DFT results

Within r2SCAN meta-GGA, YNiIr4 [P-6m2] is found to have a density ρ of 15.42 g/cm3, an E_coh of 6.61 eV per atom and a density of states at the Fermi energy of 0.75 per eV per atom. Cl₉Pd₂Rb₅ [C2/m, #12] was studied in r2SCAN meta-GGA, where its magnetic moment equals 0.0 μB/atom. Within r2SCAN meta-GGA, O₉P₂Ti₂ [I4/mmm, #139] is found to have a formation enthalpy of -2.8 eV per atom. Within HSE06 hybrid DFT, CdCsPrTe₃ [Cmcm, #63] (remark: 4f levels left out) is found to have a calculated energy band gap of 2.1 eV. Within r2SCAN meta-GGA, GePtSr [Pnma, #62] is found to have a magnetic moment of 0.0 μB/atom. Within a test of r2SCAN+U's magnetic order (no splitting calculated), CuNi₂O₃ [C2/c, #15] is found to have an average altermagnetic splitting ⟨ΔE⟩ from HSE06 of 0.000 eV. Within r2SCAN meta-GGA, F₆FeLiRb₂ [Fm3̄m, #225] (bands: r2scan) is found to have an energy width W of the d bands nearest the Fermi level of 2.58 eV, a magnitude of the largest tight-binding hopping matrix element of the frontier d bands of 0.029 eV and an on-site energy spread within the frontier d manifold of 2.35 eV. K3Cu3MnF12 [C2/c] was studied in r2SCAN meta-GGA, where its formation enthalpy equals -2.5 eV per atom. Within r2SCAN+D4, C₅N₁₀Sc₂Zn₂ [C2/m, #12] is found to have a magnetic moment of 0.0 μB/atom. F₄RbTi [P4/mmm, #123] was studied in r2SCAN+rVV10, where its magnetic moment equals 0.0 μB/atom. HoAl [Pbcm] was studied in DFT (PBE) (remark: 4f moments left out), where its magnetic moment equals 0.0 μB/atom. Experimentally, it has a saturation moment per atom of 3.55 μB. Within r2SCAN meta-GGA, Au₄BaRb₂Te₄ [Pmm2, #25] is found to have a magnetic moment of 0.0 μB/atom. GdSeS [Cmce] was studied in r2SCAN+D3, where its magnetic moment equals 0.0 μB/atom. Within a fit to the RPA's screening (on r2SCAN's bands), ordered LiSr₀.₅Ca₀.₅H₃ [P4/mmm, #123] is found to have an inverse screening radius of 1.25 Å⁻¹. Nb₃Zr [P4/nmm, #129] was studied in r2SCAN meta-GGA, where its volume per atom equals 19 Å^3/atom. ZrNH [Cmce] was studied in r2SCAN meta-GGA, where its magnetic moment equals 0.0 μB/atom. Within r2SCAN meta-GGA, Be₂LaRh₃ [P6/mmm, #191] is found to have a formation enthalpy of -0.7 eV per atom. BaO₆Pa₂ [P6̄2m, #189] was studied in r2SCAN meta-GGA, where its volume per atom equals 14 Å^3/atom. Within r2SCAN+rVV10, AsBaMnSb [Imm2, #44] is found to have a calculated energy band gap of 0.3 eV. Cu₂F₁₀Zr [P6̄m2, #187] was studied in r2SCAN meta-GGA, where its energy lowering from the most stable collinear to a non-collinear spin structure equals 10.8 meV per magnetic atom, its energy lowering due to spin noncollinearity with the structure frozen equals 15.2 meV per magnetic atom, its noncoplanar energy gain ΔE vs. the lowest collinear or coplanar spin arrangement equals 0.0 meV per magnetic atom, its stabilization energy of the most stable spin configuration found, collinear or not, relative to the trial's own configuration equals 10.8 meV per magnetic atom, its ∠(Si, Sj) for the closest spins that are neither parallel nor antiparallel equals 120 deg and its m_net per magnetic atom (spins free to rotate) equals 0.00 Bohr magnetons. CuGeTb [P6̄m2, #187] was studied in r2SCAN meta-GGA, where its density ρ equals 8.40 g/cm3, its formation energy with respect to competing phases equals 46 meV/atom and its density of states at the Fermi energy equals 0.54 per eV per atom. Within r2SCAN meta-GGA, Cu2Sb-type MnZnSb [P4/nmm] is found to have a largest local moment of 3.76 Bohr magnetons, a saturation magnetisation μ_0M_s of 0.00 T, a spin polarization ratio at the Fermi energy (absolute value) of 0.0 % and an E(lowest non-FM order) − E(FM) of -64.4 meV per magnetic atom. Within DFT (PBE), Cl₅CoCs₃ [I4/mcm, #140] is found to have a density ρ of 3.22 g/cm3, a formation energy with respect to competing phases of 0 meV/atom and an E_coh of 3.21 eV per atom. CrF₅V [C2/c, #15] was studied in r2SCAN+U, where its largest local moment equals 3.06 Bohr magnetons, its saturation magnetisation μ_0M_s equals 0.00 T and its E(lowest non-FM order) − E(FM) equals -2 meV per magnetic atom. When it is measured, the saturation moment per atom is 0.123 μB. F₈Sc₂Sn [P4/nmm, #129] was studied in r2SCAN+rVV10, where its magnetic moment equals 0.0 μB/atom. Within r2SCAN meta-GGA, Co₂InLuO₆ [P2₁/m, #11] (non-spin-polarized) is found to have a volume per atom of 10 Å^3/atom. BaF₆Pt [R3̄, #148] was studied in HSE06 hybrid DFT, where its calculated direct band gap equals 4.98 eV. Within r2SCAN with spin-orbit coupling in second variation, FeMnTa₂ [P4/mmm, #123] is found to have an orbital contribution μL to the moment of the most magnetic atom in r²SCAN of 0.048 Bohr magnetons. CoHfW [Imma, #74] was studied in r2SCAN meta-GGA, where its largest local moment equals 1.20 Bohr magnetons, its saturation magnetisation μ_0M_s equals 0.00 T, its spin polarization ratio at the Fermi energy (absolute value) equals 0.0 % and its E(lowest non-FM order) − E(FM) equals -15 meV per magnetic atom. Within r2SCAN meta-GGA, InLiPt₂ [Fm3̄m, #225] is found to have a formation enthalpy of -0.6 eV per atom. Within PBE0, KMg(CO₃)(HCO₃)·H₂O [P2₁, #4] is found to have a formation enthalpy of -1.6 eV per atom. InS₂Tl [Fd3̄m, #227] was studied in r2SCAN+rVV10, where its formation enthalpy equals -0.6 eV per atom.